When the gas-phase dissociative ionization e⁻ + SnH3(SiMe3) → SnH2(SiMe3)⁺ + H + 2 e⁻ is calculated with CCSD(T)//ωB97X-D3(BJ) (remark: not checked against measurements), the thermochemical onset at 0 K is 9.81 eV.

When the appearance of Br⁺ from gaseous PHBr under electron impact (co-products: PH + 2 e⁻) is calculated with r2SCAN-D4//ωB97X-D3(BJ) (remark: not checked against measurements), the thermochemical onset at 0 K is 14.64 eV.

We ran B2GP-PLYP-D3(BJ)//ωB97X-D3(BJ) on the reaction MgI(NH₂)(g) + e⁻ → MgI(g) + NH₂⁺(g) + 2e⁻ (remark: not checked against measurements) and found that its thermochemical onset at 0 K is 14.52 eV.

We ran r2SCAN-D4//ωB97X-D3(BJ) on the Si(NiPr₂) + H⁻ channel of DEA to gaseous SiH(NiPr₂) (remark: not checked against measurements) and found that its thermochemical onset at 0 K is 2.39 eV.

We ran B2GP-PLYP-D3(BJ)//ωB97X-D3(BJ) on the gas-phase dissociative ionization e⁻ + CuCp(OH) → Cu(OH)⁺ + Cp + 2 e⁻ (remark: not checked against measurements) and found that its thermochemical onset at 0 K is 10.85 eV.

We ran ωB97M-V//ωB97X-D3(BJ) on the gas-phase dissociative ionization e⁻ + PdCp → Pd⁺ + Cp + 2 e⁻ (remark: not checked against measurements; a structure keeps a stray imaginary mode) and found that its thermochemical onset at 0 K is 10.00 eV.

When the appearance of F⁺ from gaseous SiF(NH₂) under electron impact (co-products: Si(NH₂) + 2 e⁻) is calculated with ωB97M-V//ωB97X-D3(BJ) (remark: not checked against measurements), the thermochemical onset at 0 K is 23.82 eV.

When the gas-phase ion-pair formation e⁻ + GaH3(PH3) → GaH2(PH3)⁺ + H⁻ + e⁻ is calculated with PBE0-D3(BJ)//ωB97X-D3(BJ) (remark: not checked against measurements), the thermochemical onset at 0 K is 8.65 eV.

When the gas-phase dissociative electron attachment e⁻ + GeH3(NCO) → GeH2(NCO)⁻ + H is calculated with B2GP-PLYP-D3(BJ)//ωB97X-D3(BJ) (remark: not checked against measurements), the thermochemical onset at 0 K is 1.12 eV.

We ran CCSD(T)//ωB97X-D3(BJ) on the gas-phase DEA channel SiF₂(NH₂)₂ + e⁻ → SiF₂(NH₂)⁻ + NH₂ (remark: not checked against measurements) and found that its thermochemical onset at 0 K is 3.35 eV.

We ran B2GP-PLYP-D3(BJ)//ωB97X-D3(BJ) on the appearance of H⁺ from gaseous SnH(NH₂) under electron impact (co-products: Sn(NH₂) + 2 e⁻) (remark: not checked against measurements) and found that its thermochemical onset at 0 K is 16.19 eV.

When electron-impact ion-pair formation of Ni⁺ and Cl⁻ from gas-phase NiCl is calculated with ωB97M-V//ωB97X-D3(BJ) (remark: not checked against measurements; the double hybrid and the other functionals disagree; an electronic state is unsure), the thermochemical onset at 0 K is 7.92 eV.